{"compound": "a-InGaZnO4 obtained at a quenching rate of 270 K ps⁻¹", "system": "Ga atom (bonded to 4 O; 3.48 Å from the defect) at an O vacancy holding one H (charge -1; as H on metal; the missing O was bonded to 2 In and 1 Ga; nearest metals Zn at 1.7 Å, In at 2.0 Å, In at 2.5 Å, Zn at 3.0 Å and Ga at 3.5 Å)", "method": "r²SCAN", "remark": "such values missed their lab check; a learned potential made the glass; it may ionize in a larger cell; metals trap two of the electrons, and in HSE06 such forms are almost never as stable as charge +1", "quadrupole coupling C_Q of ⁷¹Ga [MHz]": 19.4, "field-gradient asymmetry η": 0.74}
{"compound": "CsCl-type IrGa", "space_group": "Pm-3m", "system": "crystal structure from r2SCAN", "method": "GGA-PBEsol", "mean Fermi velocity [×10⁵ m/s]": 8.79}
{"compound": "interstitial H in amorphous In-Ga-Zn oxide (In:Ga:Zn = 5:1:6)", "system": "mean over sites", "method": "HISS + transition-state theory with r²SCAN prefactors", "remark": "a learned potential made the glass; not checked against measurements", "log10 of the lowest-barrier hop's rate per second (charge +1, the proton moves to another O, at 100 °C)": 5.0, "log10 of the lowest-barrier hop's rate per second (charge +1, the proton moves to another O, at 250 °C)": 7.3, "log10 of the lowest-barrier hop's rate per second (charge +1, the proton moves to another O, at 400 °C)": 8.4}
{"compound": "precursor complex for gas-phase conversion of HfI4 and Si(NH2)(OSiH3)3 into Hf(NH2)I3 and SiI(OSiH3)3", "system": "singlet; second reactant: a molecular model of an amino group on oxide; surface modeled: silicon oxynitride", "method": "r²SCAN-D4//ωB97X-D3(BJ)", "remark": "not checked against measurements", "enthalpy at 298 K relative to the separated reactants [kJ/mol]": -96.9}
{"compound": "clean (100) surface of silicon with p(2×2) ordering of buckled dimers", "system": "surface Si atom (bonded to 3 Si, and to Nb of the adsorbate; 0.3 Å below the adsorbate-free surface's top heavy atom; one of 2 alike) beside reacted NbCl5 (split into Cl2Nb (on Si) and 3 × Cl (on Si)), adsorption density 0.85 nm⁻²", "method": "r²SCAN+rVV10", "remark": "other products may be lower", "shortest bond length Si-Si [Å]": 2.34, "longest bond length Si-Si [Å]": 2.42, "bond length Si-Nb (to the adsorbate) [Å]": 2.57}
{"compound": "Mo–F bond scission on electron attachment to gas-phase MoF giving Mo⁻ and neutral F", "method": "r²SCAN-D4//ωB97X-D3(BJ)", "remark": "not checked against measurements", "thermochemical threshold energy at 0 K [eV]": 4.50}
{"compound": "amorphous 3:1:1 indium-gallium-zinc oxide", "system": "O atom (bonded to 4 In; 3.23 Å from the defect) at an O vacancy holding one H (charge -1; as H on metal; the missing O was bonded to 3 In and 1 Ga; nearest metals Ga at 1.7 Å, In at 2.4 Å, In at 2.6 Å, In at 2.9 Å and In at 3.4 Å)", "method": "LAK on r²SCAN geometries", "remark": "such values missed their lab check; a learned potential made the glass; it may ionize in a larger cell; metals trap two of the electrons, and in HSE06 such forms are almost never as stable as charge +1; includes a lasting rearrangement of the glass", "quadrupole coupling C_Q of ¹⁷O [MHz]": 2.05}
{"compound": "slab model of the orthorhombic Pca21 ZrO2 (110) surface (free-standing, 3 cation layers)", "system": "bulk P ∥ c, clean slab", "method": "LDA on r²SCAN+rVV10 geometries", "remark": "not checked against measurements", "energy of the crystal that it was cut from relative to the bulk monoclinic (P21/c) phase [meV per cation]": 40.1}
{"compound": "N2/MoSi2(110) (tetragonal phase, Mo/Si-terminated)", "method": "optB88-vdW//rev-vdW-DF2", "remark": "the same calculation in rev-vdW-DF2 missed its lab check on binding energies", "harmonic free energy of adsorption at 10 Pa (200 °C) [eV]": 0.10, "harmonic free energy of adsorption at 10 Pa (300 °C) [eV]": 0.32, "harmonic free energy of adsorption at 10 Pa (400 °C) [eV]": 0.54}
{"compound": "gaseous RuH3⁺", "system": "triplet, rearranged, cation of: ruthenium trihydride", "method": "ωB97X-D3(BJ)", "zero-point energy [eV]": 0.561}
{"compound": "baddeleyite-type hafnium oxide", "system": "N on the O site paired with Si on the Hf site, q = +3, 3-fold coordinated O site, host O–Hf bond lengths 2.04–2.14 Å", "method": "r²SCAN", "Bader charge of O (mean over 2 atoms 1.9 Å from the defect's centre) [e]": -0.88, "Bader charge of O (one atom 2.2 Å from the defect's centre) [e]": -1.48, "Bader charge of O (one atom 2.3 Å from the defect's centre) [e]": -1.48, "Bader charge of O (mean over 2 atoms 2.7 Å from the defect's centre) [e]": -1.48, "Bader charge of Hf (one atom 2.8 Å from the defect's centre) [e]": 2.62, "Bader charge of O (mean over 2 atoms 3.1 Å from the defect's centre) [e]": -1.30}
{"compound": "amorphous 2:1:3 indium-gallium-zinc oxide", "system": "In atom (bonded to 6 O; to 5 O without the defect; 3.57 Å from the defect) at interstitial H (charge -1; as a hydroxyl; nearest metals Zn at 2.4 Å, Ga at 2.5 Å, In at 2.7 Å, In at 2.7 Å and In at 2.7 Å)", "method": "r²SCAN", "remark": "not checked against measurements; a learned potential made the glass; metals trap two of the electrons, and in HSE06 such forms are almost never as stable as charge +1; includes a lasting rearrangement of the glass; without the cell's charged background, about 0.2 eV higher per unit of positive charge; with the core hole its sign may differ", "initial-state In 1s binding-energy shift (relative to its element's mean in the defect-free film) [eV]": -0.20, "initial-state In 1s binding-energy shift (relative to the same atom without the defect) [eV]": -0.40}
{"compound": "polar orthorhombic (Pca21) ZrO2 with Ti on 6.25% of the cation sites", "system": "(001) film at +2% biaxial strain, one quasi-random Zr30Ti2O64 cell, uniform polarization reversal through the tetragonal structure", "method": "GGA-PBEsol", "remark": "not checked against measurements; the tetragonal structure is no minimum here, so the path may pass by others", "energy of the reversed state relative to the start, with the dopants left in place [meV per formula unit]": 3.3, "spontaneous polarization (half the charge switched along c) [μC/cm²]": 43.2}
{"compound": "one Br atom replacing one Si atom 4.2 Å under the Si-terminated (10-12) face of TaSi2", "method": "RPBE on rescaled rev-vdW-DF2 geometries", "remark": "the same calculation in rev-vdW-DF2 missed its lab check on pure metals", "substitution energy (Br taken from gaseous HBr minus ½ H2, Si returned to solid Si) [eV]": 4.04}
{"compound": "low quartz (silica)", "system": "N on the O site paired with the H interstitial, charge +1, spin 1/2, about C1 symmetry, nucleus: O with 2 Si at 1.58 to 1.63 Å, 2.7 Å from the atom with the most spin", "method": "HSE", "principal ¹⁷O hyperfine value (smallest in size) [MHz]": 4.49, "principal ¹⁷O hyperfine value (middle in size) [MHz]": 4.63, "principal ¹⁷O hyperfine value (largest in size) [MHz]": -14.3, "core-polarization part of the isotropic ¹⁷O hyperfine coupling [MHz]": 5.02}
{"compound": "amorphous 3:1:2 indium-gallium-zinc oxide", "system": "Zn atom (bonded to 6 O at 2.07 to 2.43 Å), pristine, quenched model 6", "method": "LAK on r²SCAN geometries", "remark": "such values missed their lab check; a learned potential made the glass", "quadrupole coupling C_Q of ⁶⁷Zn [MHz]": 16.2}
{"compound": "zinc selenide", "space_group": "F-43m", "system": "γ-line for a rigid shift of 1/2[1-10] on the (111) plane, shuffle plane, n-type with a carrier density of 2×10²⁰ cm⁻³", "method": "HSE06 on r²SCAN geometries", "remark": "not checked against measurements", "unstable stacking fault energy (also relaxed sideways) [mJ/m²]": 729}
{"compound": "amorphous Si3N4 film surface with NH2 and NH site densities of 4.3 and 4.3 nm⁻², respectively", "system": "reaction [CHO2]* + Hf(NMe2)4 → NMe2* + [CHO2]Hf(NMe2)3 (Hf(NMe2)4 = tetrakis(dimethylamido)hafnium) at a full inhibitor layer of HCOOH (bound by HCOOH + NH2* → CHO2* + NH3; 4.3 per nm²), in-plane cell area 1.16 nm²", "method": "HSE06-D3(BJ)//r²SCAN+rVV10", "remark": "not checked against measurements; an unconfirmed saddle; its edge-sharing tetrahedra may be unusually reactive; one patch of a glass that a learned potential made; other bonds change too; the slab has a lower form", "transition-state energy (relative to the separated reactants) [eV]": -0.18, "activation barrier (from the adsorbed state) [eV]": 0.84}
{"compound": "amorphous 2:1:1 indium-gallium-zinc oxide", "system": "Ga atom (bonded to 4 O; 3.54 Å from the defect) at interstitial H (charge +1; as a hydroxyl; nearest metals In at 2.4 Å, In at 2.5 Å, Ga at 2.6 Å, In at 2.8 Å and In at 3.0 Å)", "method": "r²SCAN", "remark": "such values missed their lab check; a learned potential made the glass", "quadrupole coupling C_Q of ⁷¹Ga [MHz]": 16.4, "field-gradient asymmetry η": 0.40}
{"compound": "Mg3Ir", "space_group": "P63cm", "system": "crystal structure from r2SCAN", "method": "HSE", "product ρλ of resistivity and mean free path (constant mean free path, along a) [×10⁻¹⁶ Ω m²]": 16.8, "product ρλ of resistivity and mean free path (constant mean free path, along c) [×10⁻¹⁶ Ω m²]": 15.6, "product ρλ of resistivity and mean free path (constant mean free path, from the conductivity's mean over directions) [×10⁻¹⁶ Ω m²]": 16.4}
{"compound": "monoclinic gallium oxide", "system": "F on the O site paired with N on the O site, minimum-energy configuration at every charge state", "method": "DD-r²SCAN", "remark": "not checked against measurements", "lowest principal value of the elastic dipole (positive if it expands the crystal) (charge 0) [eV]": 4.3, "middle principal value of the elastic dipole (positive if it expands the crystal) (charge 0) [eV]": 5.5, "highest principal value of the elastic dipole (positive if it expands the crystal) (charge 0) [eV]": 5.6}
{"compound": "the aqueous reaction H3PO4 + SiF3(OB(OH)2) → SiF3(OP(O)(OH)2) + B(OH)3", "system": "undissociated molecules at 1 mol/L in pure water, no explicit solvent", "method": "PBE0-D3(BJ)/SMD//B3LYP-D4", "remark": "checked against only a few measurements", "Gibbs energy of reaction at 25 °C [kJ/mol]": 8.6}
{"compound": "gas-phase reaction YCp2I → YCp2 + I", "method": "a collision-limit estimate on CCSD(T)//PBE0-D3(BJ)", "remark": "not checked against measurements; the program warned about an electronic state", "log10 of an upper bound on the high-pressure rate constant in s⁻¹ (200 °C)": -28.2, "log10 of an upper bound on the high-pressure rate constant in s⁻¹ (300 °C)": -20.3, "log10 of an upper bound on the high-pressure rate constant in s⁻¹ (400 °C)": -14.8}
{"compound": "SiH3(NMe2) adsorbed on a free monolayer of MoS2, with one top S in 16 missing", "system": "adsorbed as the whole molecule, 0.72 per square nanometre", "method": "RPBE-D3//r²SCAN+rVV10", "remark": "not checked against measurements", "adsorption energy (negative if bound) [eV]": -0.51}
{"compound": "CH2NH adsorbed on Mo(111)", "method": "optB88-vdW//rev-vdW-DF2", "remark": "the same calculation in rev-vdW-DF2 missed its lab check on binding energies", "harmonic free energy of adsorption at 10 Pa (200 °C) [eV]": -1.04, "harmonic free energy of adsorption at 10 Pa (300 °C) [eV]": -0.78, "harmonic free energy of adsorption at 10 Pa (400 °C) [eV]": -0.52}
{"compound": "the reaction CH2C(C)O* → CH2CO* + C* on Ru(10-15)", "method": "optB88-vdW//rev-vdW-DF2", "remark": "the same calculation in rev-vdW-DF2 missed its lab check", "activation barrier from the adsorbed reactant [eV]": 1.48}
{"compound": "wurtzite GaN", "space_group": "P63mc", "system": "Mn on Ga's site, neutral, 4 unpaired electrons, 1e20 defects/cm³", "method": "HSE06 (partly with r²SCAN force constants) + T-matrix and Boltzmann transport", "remark": "the same calculation in r2SCAN missed its lab check; leaves out scattering by the defect's spin or reorientation; from a small supercell, whose images affect the defect strongly", "mean phonon-defect scattering rate (1 THz) [ns⁻¹]": 0.71, "mean phonon-defect scattering rate (1.5 THz) [ns⁻¹]": 4.2, "mean phonon-defect scattering rate (2 THz) [ns⁻¹]": 17, "mean phonon-defect scattering rate (3 THz) [ns⁻¹]": 79, "mean phonon-defect scattering rate (4 THz) [ns⁻¹]": 75, "mean phonon-defect scattering rate (6 THz) [ns⁻¹]": 32}
{"compound": "isolated neutral Kr–Ag diatomic system", "system": "sign convention: + for a positive Ag end, state: lowest found", "method": "scalar-relativistic r²SCAN", "dipole moment (0.7 Å apart) [D]": -2.42, "dipole moment (0.8 Å apart) [D]": -2.02, "dipole moment (0.9 Å apart) [D]": -1.70, "dipole moment (1 Å apart) [D]": -1.71, "dipole moment (1.1 Å apart) [D]": -1.69, "dipole moment (1.2 Å apart) [D]": -1.74}
{"compound": "the gas-phase reaction Al(CH3CH(CH3)O)Cl2 → Al(CH3CH(CH3)O)Cl + Cl", "method": "ωB97M-V//PBE0-D3(BJ)", "remark": "not checked against measurements", "reaction enthalpy at 298 K [kJ/mol]": 498.4}
{"compound": "amorphous In-Ga oxide (In:Ga = 3:1)", "system": "O atom (bonded to 3 In at 2.05 to 2.14 Å), defect-free, quenched sample 2", "method": "LAK on r²SCAN geometries", "remark": "such values missed their lab check; a learned potential made the glass", "quadrupole coupling C_Q of ¹⁷O [MHz]": 4.46}
{"compound": "gaseous BMeBr", "system": "name: bromo(methyl)boron", "method": "CCSD(T)//ωB97X-D3(BJ)", "adiabatic ionization energy [eV]": 6.64}
{"compound": "perovskite LaAlO3", "system": "(001) film at +2% biaxial strain, space group Imma, pseudocubic axes a ≤ b", "method": "r²SCAN+rVV10", "remark": "not checked against measurements", "lattice constant a [Å]": 3.856, "lattice constant b [Å]": 3.856, "lattice constant c [Å]": 3.722, "volume per formula unit [Å³]": 55.35, "mean bond angle at the anions that join octahedra [degrees]": 169.2}